Calculated properties

Ni₂Co₃Fe₃ [Pmmm] (4 GPa) was studied in DFT-PBEsol, where its average DOS within approximately ±0.2 eV of the Fermi level equals 0.997 states/eV per atom, its spin polarization ratio near the Fermi energy equals -38.19 % and its largest local magnetic moment (spin contribution) equals 2.508 μ_B.

Within DFT-r2SCAN, Ti₃NbSi₄ [Pmmm] ((100)-plane biaxial strain: +1.5%) is found to have an average DOS within approximately ±0.2 eV of the Fermi level of 0.565 states/eV per atom.

Zn₅Sr [P6/mmm] was studied in PW91, where its average DOS within approximately ±0.2 eV of the Fermi level equals 0.376 states/eV per atom.

Within optB86b-vdW, NiPt₂RuSi₂ [R3̄m] (20 GPa) is found to have an average DOS within approximately ±0.2 eV of the Fermi level of 0.791 states/eV per atom.

Hf₂RuKO₆ [C2/m] was studied in DFT-PBE, where its average DOS within approximately ±0.2 eV of the Fermi level equals 0.398 states/eV per atom, its spin polarization ratio near the Fermi energy equals -99.42 % and its largest local magnetic moment (spin contribution) equals 0.592 μ_B.

ZrCu [Cm] ((001)-plane biaxial strain: +0.5%) was studied in DFT-r2SCAN, where its average DOS within approximately ±0.2 eV of the Fermi level equals 0.888 states/eV per atom, its strain-induced change in total energy equals 0.400 meV atom⁻¹ and its ⟨σ∥⟩ (tension positive) equals 0.764 GPa.

Within DFT-r2SCAN, Ti [Fm3̄m] is found to have an average DOS within approximately ±0.2 eV of the Fermi level of 1.555 states/eV per atom and a Fermi-surface average of vF of 3.498 10⁵ m/s.

Within DFT-PBEsol, orthorhombic NiGe is found to have an average DOS within approximately ±0.2 eV of the Fermi level of 0.276 states/eV per atom.

Within r2SCAN+rVV10, NbTiN2 [R3m] (on the lattice of HfTiN2) is found to have an average DOS within approximately ±0.2 eV of the Fermi level of 0.548 states/eV per atom and a Fermi-surface average of vF of 4.087 10⁵ m/s.

Ti₃WC₄ [R3̄m] ((0001)-plane biaxial strain: +2%) was studied in DFT-PBE, where its average DOS within approximately ±0.2 eV of the Fermi level equals 0.286 states/eV per atom.

CoNiB₂ [P2₁/m] was studied in SCAN, where its average DOS within approximately ±0.2 eV of the Fermi level equals 0.472 states/eV per atom.

B2 AlRu was studied in revPBE, where its average DOS within approximately ±0.2 eV of the Fermi level equals 0.839 states/eV per atom and its Fermi-surface average of vF equals 5.237 10⁵ m/s.